* ScZr$_{8}$ intermetallic (#139): r²SCAN CIELAB lightness 78, CIELAB red-green coordinate a* 3, b* value 2, C* 4
* RbHg2F8 (P-1): r²SCAN bare plasma frequency ω$_{pl}$ 1.26 eV, root-mean-square Fermi velocity 1.64 ×10⁵ m/s, ρ$_{0}$ × λ 52.4 ×10⁻¹⁶ Ω m², minimum plasma energy ħω_p 0.07 eV, ω$_{p}$,max 2.18 eV, figure of merit ρλ along the optimal transport axis 17.6 ×10⁻¹⁶ Ω m²
* strontium lead bromide SrPb$_{2}$Br$_{6}$ (#166): r2SCAN+rVV10 volume per atom 35.5 A^3/atom
* PtCu3 (Pm-3m): r²SCAN shear elastic modulus 61.1 GPa, modulus of elasticity 166 GPa, Poisson ratio 0.36, mass density 12.8 g/cm3, bulk modulus 190 GPa, elastic anisotropy (universal index) 1.2
* Zr$_{3}$NbV$_{8}$ intermetallic (#160): r²SCAN (remark: elastically unstable) mass density 6.50 g/cm3
* magnesium tungsten oxide Mg$_{3}$WO$_{6}$ (#148): r2SCAN+SOC VB spin splitting 0.00 meV, spin-splitting parameter α of the valence band 0.00 eV Å, energy separation of the spin-split conduction bands 0.00 meV, conduction-band spin-splitting constant α 0.00 eV Å
* Rb2Er2PaS6 (C2/m): r2SCAN+rVV10 hole effective mass at 2° from the a axis 34 m_e
* Sc$_{2}$MgAu intermetallic (#123): r²SCAN maximum ρλ over the transport axes 66.5 ×10⁻¹⁶ Ω m²
* At2 Eu2 Se1 (#166): r2SCAN+rVV10 Eu–Se nearest-neighbor distance 3.09 angstrom, Eu–At nearest-neighbor distance 3.30 angstrom
* MgPdSn intermetallic (#189): r²SCAN imaginary part of the interband dielectric function at 3 eV 13, imaginary part of the interband dielectric function at 5 eV 6.3
* Ba$_{2}$Ni$_{5}$Ga$_{4}$ intermetallic (#69): r²SCAN volume per atom 18.3 A^3/atom
* gallium vanadium molybdenum sulfide Ga$_{3}$V$_{8}$Mo$_{4}$S$_{24}$ (#1): r2SCAN shifted to the HSE06 gap principal refractive index at 589 nm (axis inclined 17° to c) 3.66, RI at 589 nm (almost normal to the bc plane) 3.91, refractive index for 589 nm light polarised at an angle of 41° to the b-axis 4.07
* Sc3Hf4Zr (Pmm2): r²SCAN principal component of the electric field gradient at the zirconium site -6.14 ×10²¹ V/m², EFG asymmetry parameter η at the Zr site 0.06, unsigned quadrupole coupling constant (QCC) of Zr 26.1 MHz, highest nuclear quadrupole resonance frequency of zirconium 7.84 MHz
* C$_{10}$H$_{28}$ClN$_{5}$O$_{11}$S (#5): r2SCAN+rVV10 C11 30.8 GPa, C12 9.1 GPa, C13 22.4 GPa, C22 30.4 GPa, C23 18.5 GPa, C33 45.8 GPa
* yttrium manganese tin oxide Y$_{2}$MnSnO$_{6}$ (#146): HSE06 max abs(m) in Mn atomic spheres 4.20 Bohr magnetons
* dysprosium platinum germanide Dy$_{2}$Pt$_{9}$Ge$_{3}$ (#15): r²SCAN electron occupation of the 4p subshell per germanium atom 2.8, DOS-weighted average of E − E$_{F}$ over occupied Ge 4p states -5.02 eV